Simulation summary

At the rev-vdW-DF2 level, the reaction ScI3* + SiH3* → ScI2* + SiH3I* on Sc/Si-terminated ScSi(010) (axes c < a < b) (remark: this method puts whole depositions too far uphill; a pose with a barely broken bond is lower) shows a reaction energy (each species adsorbed separately) of 1.63 eV. At the rev-vdW-DF2 level, CHCHO(ads) → C2H2(ads) + O(ads) on the Ir(100) surface (remark: not checked against measurements) shows a reaction energy (each species adsorbed separately) of -0.42 eV. According to r²SCAN+rVV10//rev-vdW-DF2, the reaction RuO3(OH)* + H* → RuO3* + H2O* on the Al/Ru-terminated RuAl(110) surface (remark: this method puts whole depositions too far uphill; the slab's lower magnetic state isn't used) has a reaction energy (each species adsorbed separately) of 0.85 eV. According to r²SCAN+rVV10//rev-vdW-DF2, the reaction (Cp)* → cyclo[CCHCHCHCH]* + H* on Al/Cu-terminated θ-CuAl2(101) (remark: not checked against measurements) has a reaction energy (each species adsorbed separately) of 0.29 eV. At the rev-vdW-DF2 level, SiHCl3(ads) → SiCl3(ads) + H(ads) on tetragonal WSi2(112) (Si termination, Si precoverage 14.5 nm⁻²) (1.24 nm² cell) (remark: not checked against measurements; an adsorbed state may be short-lived; the surface itself rearranges; the search may have missed a lower arrangement of the layer) shows a reaction energy (each species adsorbed separately) of -1.53 eV. According to r²SCAN+rVV10//rev-vdW-DF2, CH3OH(ads) → CH3(ads) + OH(ads) on Rh(100) (remark: not checked against measurements) has a reaction energy (each species adsorbed separately) of -0.75 eV. At the rev-vdW-DF2//r²SCAN+rVV10 level, the reaction Al(CH3)2* → AlCH3* + CH3* (decomposition of an adsorbed fragment; the group's CH3 moves to a surface Si atom that is three or more bonds from its site, and its Al atom bonds to a surface Si atom that is two bonds from its site) at the two atoms of one dimer (Si-Al(CH3)2 and Si-CH3) on otherwise clean pseudomorphic Si0.5Ge0.5(001)-2×1 on Si (−2.0% in-plane strain) (2.36 nm² cell) (remark: not checked against measurements; a state with two lone dangling bonds may have a lower, spin-polarized form; one random arrangement of the alloy; the initial surface has a lower form; the surface rearranged as it relaxed) shows a reaction energy of -0.68 eV. At the ωB97M-V//r²SCAN+rVV10 level, the reaction O-H* + Mn(EtCp)2 → O-Mn(EtCp)* + EtCpH (first ligand exchange) on hydroxylated monoclinic-phase HfO2 (-111), OH site density 2.3 per nm² terminal plus 2.3 per nm² bridging (1.31 nm² cell) (remark: not checked against measurements; the gas's spin state is unsure) shows a reaction energy (from the separated reactants to the separated products) of -1.11 eV, a reaction energy (from the separated reactants to the separated products, at the best site found) of -1.28 eV and a reaction energy (from the separated reactants to the adsorbed products, before desorption) of -1.67 eV. At the rev-vdW-DF2//r²SCAN+rVV10 level, the reaction I* + H* → HI(g) (recombinative desorption) at the two atoms of one dimer (Ge-I and Sn-H) on otherwise clean Ge(001)-2×1 (2.56 nm² cell) (remark: not checked against measurements) shows a reaction energy (to the separated products) of 1.54 eV, a reaction energy (to the adsorbed products, before desorption) of 1.11 eV and a desorption energy of the gaseous product of 0.43 eV. According to rev-vdW-DF2 on r²SCAN+rVV10 geometries, the reaction Ge-Ge + CH3OH → Ge-OCH3 + H-Ge of one molecule with one Ge-Ge bond in a-GeSe (at one 2.52 Å bond picked for a low transition state and for a low product, with the attacked Ge bonded to 3 Se and 1 Ge, and the leaving Ge to 2 Se and 2 Ge at angles of 96°, 102° and 140° to the bond) (remark: the same calculation in r2SCAN+rVV10 missed its lab check on reaction energies; a learned potential made the glass) has a reaction energy (from the free gas and the empty glass, negative if favourable) of 0.68 eV. According to RPBE//rev-vdW-DF2, the reaction Ti(C6H6)2* → Ti(cyclo[CCHCHCHCHCH])(C6H6)* + H* on Si/Ti-terminated Ti5Si3(0001) (remark: this method puts whole depositions too far uphill; the program warned about an electronic state) has a reaction energy (each species adsorbed separately) of -1.85 eV. At the r²SCAN on r²SCAN+rVV10 geometries level, the reaction Sn-O + H2 → Sn-H + H-O of one molecule with one Sn-O bond in amorphous ZnSnO3 (at one 2.11 Å bond picked for a low transition state, with the attacked Sn bonded to 6 O, and the leaving O to 1 Zn and 2 Sn at angles of 116° and 133° to the bond) (remark: the same calculation in r2SCAN+rVV10 missed its lab check on reaction energies; a learned potential made the glass; other bonds change too; the search is unsure in glasses with a metal; reducing the cations instead may be far more favourable; the molecule falls apart with no barrier; includes a lasting rearrangement of the glass) shows a reaction energy (from the free gas and the empty glass, negative if favourable) of 0.46 eV. According to RPBE//rev-vdW-DF2, the reaction of adsorbed AlH3 with adsorbed CuCl to form adsorbed AlH3Cl and an adsorbed copper atom on Al/Cu-terminated η2-CuAl(001), with cell axes ordered b < c < a (remark: this method puts whole depositions too far uphill) has a reaction energy (each species adsorbed separately) of -0.03 eV. According to PBE0-D3(BJ) on r²SCAN+rVV10 geometries, the reaction Si-O + H2 → Si-H + H-O of one molecule with one Si-O bond in densified amorphous SiO2 (at one 1.61 Å bond picked as typical, with the attacked Si bonded to 4 O, and the leaving O to 2 Si at an angle of 142° to the bond) (remark: the same calculation in r2SCAN+rVV10 missed its lab check on reaction energies; the glass is a bond-switching model) has a reaction energy (from the free gas and the empty glass, negative if favourable) of 1.67 eV. According to r²SCAN+rVV10//rev-vdW-DF2, the reaction cyclo[C(CH3)CH2CH2CHCH]* → MeCpH* + H* on Si-terminated HfSi(210) (axes b < c < a) (MeCpH: 1-methylcyclopentadiene) (remark: not checked against measurements) has a reaction energy (each species adsorbed separately) of 0.02 eV. According to rev-vdW-DF2//r²SCAN+rVV10, the reaction Cl* + H* → HCl (ligand's removal by adsorbed hydrogen; following HCl → Cl* + H*) on unpassivated Co(0001) surface (0.84 nm² cell) (remark: not checked against measurements) has a reaction energy (to the separated products) of 1.98 eV, a reaction energy (to the adsorbed products, before desorption) of 1.77 eV and a desorption energy of the gaseous product of 0.22 eV. At the optB88-vdW//rev-vdW-DF2 level, the dissociation of adsorbed Hf(NH3)I2 into adsorbed Hf(NH3)I and I on the Hf/N-terminated HfN(100) surface (remark: this method puts whole depositions too far uphill) shows a reaction energy (each species adsorbed separately) of 0.44 eV. At the optB88-vdW//rev-vdW-DF2 level, the reaction Pt(cod)* → Pt* + cod* on Pt(111) (cod: 1,5-cyclooctadiene) (remark: this method puts whole depositions too far uphill) shows a reaction energy (each species adsorbed separately) of 1.16 eV. According to RPBE//rev-vdW-DF2, BH3* + F* → BH2* + HF* over Ru(0001) at an F precoverage of 11.8 per nm² (1.02 nm² cell) (remark: not checked against measurements; an adsorbed state may be short-lived) has a reaction energy (each species adsorbed separately) of -1.03 eV. At the RPBE//r²SCAN+rVV10 level, the etch step (*Ge)GeF3 + *Ge-F → *Ge + *Ge + GeF4(g) (GeF4 leaving, with a neighbour's F; once the site has reacted with 2 F2) on (110) surface of germanium with every outermost atom terminated by a single fluorine atom (1.36 nm² cell) (remark: r2SCAN+rVV10 missed its lab check on desorption; may include the relief of strain in an etched pit; other bonds change too) shows a reaction energy (to the separated products) of -1.31 eV. According to optB88-vdW//rev-vdW-DF2, Al(C2H5)* + H* → C2H6* + Al* on Ni2Al3(10-11) (Al termination) (remark: this method puts whole depositions too far uphill) has a reaction energy (each species adsorbed separately) of 0.20 eV. At the r²SCAN+rVV10 level, the reaction In-O + NH3 → In-NH2 + H-O of one molecule with one In-O bond in a-In2O3 (at one 2.1 Å bond picked for a low transition state, with the attacked In bonded to 5 O, and the leaving O to 4 In at angles of 109°, 122° and 123° to the bond) (remark: this method missed its lab check on reaction energies; a learned potential made the glass; other bonds change too; the search is unsure in glasses with a metal; includes a lasting rearrangement of the glass) shows a reaction energy (from the free gas and the empty glass, negative if favourable) of 0.61 eV. At the r²SCAN+rVV10 level, the reaction Al-O + H2S → Al-SH + H-O of one molecule with one Al-O bond in a-LaAlO3 (at one 1.8 Å bond picked for a low transition state and for a low product, with the attacked Al bonded to 4 O, and the leaving O to 1 Al and 2 La at angles of 105° and 107° to the bond) (remark: this method missed its lab check on reaction energies; a learned potential made the glass; other bonds change too; the search is unsure in glasses with a metal; the molecule falls apart with no barrier; the attacked bond doesn't fully break; includes a lasting rearrangement of the glass) shows a reaction energy (from the free gas and the empty glass, negative if favourable) of 0.05 eV. At the rev-vdW-DF2 level, dissociation of adsorbed cyclo[CCH(O)CHCHCH] into cyclo[CCHCHCHCH]* and O* on Cu(111) (remark: not checked against measurements) shows a reaction energy (each species adsorbed separately) of -0.20 eV.